First-principles data

1. Sc4AsSe3 in Cmmm, +1.5% uniaxial strain along [010]: r²SCAN calculated E_gap 0.0 eV
2. Cd2LaNi in Cmcm, No. 63, uniaxial strain ε = +0.75% along [010]: PBEsol calculated E_gap 0.0 eV
3. Tl2MnSnTe4 in I-42m, +2% biaxial strain in the (001) plane, other dimensions held: GW (G₀W₀@r2SCAN) calculated E_gap 1.2 eV
4. CH4N2Se in Pmc2_1, No. 26, strained +3.6% in shear between [100] and [001]: HISS calculated E_gap 4.5 eV
5. Ba3Al2In4 in C2/m, No. 12, at 1.5 GPa: HSE06 calculated E_gap 0.0 eV
6. Fe3CoPd4 in C2/m: r²SCAN calculated E_gap 0.0 eV
7. SnPt2Se6 in C2/m, No. 12, uniaxial strain ε = -1% along [010]: HSE06+D3(BJ) calculated E_gap 1.0 eV
8. CaRuC in P4/nmm, No. 129, at 6 GPa: HSE06 calculated E_gap 0.0 eV